Simulation summary

* ordered ZnS0.6Se0.2Te0.2 (Imm2), (100) face, 5.9 Å slab: HSE06 hybrid DFT calculated E_g (direct) 2.474 eV
* Pb4GeSeTe4 (R3m): DFT (PBEsol) calculated E_g (direct) 0.469 eV
* GeBiSbTe4 (R3m), 2D sheet, 1 layer thick: r2SCAN+rVV10 calculated E_g (direct) 0.681 eV; vs observed: bulk GeBiSbTe4 (trigonal, R-3m): band gap 0.2 eV
* vacancy-ordered double perovskite PtK2Br6 (Fm-3m): r2SCAN+rVV10 calculated E_g (direct) 1.354 eV
* ZrNBr (Pmmn), sheet, 2 layers: GLLB-SC calculated E_g (direct) 3.515 eV
* Al2PAs (P3m1), (11-20) surface, 5.9 Å film: r2SCAN meta-GGA calculated E_g (direct) 1.704 eV
* ordered In0.5Al0.5N (I-42d), (110) face, 8.3 Å slab: HSE06@PBE calculated E_g (direct) 2.097 eV; vs observed: In0.5Al0.5N (alloy, wurtzite, P63mc): optical gap 2.56 eV (film, sputtered on sapphire, degenerate n-type 10^20-10^21 cm-3, Burstein-Moss shifted)
* MoSSe (P-3m1): PBE0@PBE calculated E_g (direct) 2.741 eV
* 4H-ZnS, (10-10) face, 10.0 Å slab: HSEsol calculated E_g (direct) 2.948 eV; vs observed: bulk ZnS (4H, P63mc): band gap 3.85 eV
* MgSiO3 (R3c), (11-20) surface, 7.3 Å film: DFT (PBE) calculated E_g (direct) 3.606 eV; vs observed: bulk MgSiO3 (enstatite, Pbca): band gap 8.8 eV (300 K, normal-incidence specular reflectance)
* MoSeTe (R3m), 2D sheet, 3-layer: optB86b-vdW calculated E_g (direct) 0.304 eV
* ordered BiBr0.5I2.5 (Cm), 2D sheet, 1 layer thick: HSEsol calculated E_g (direct) 3.438 eV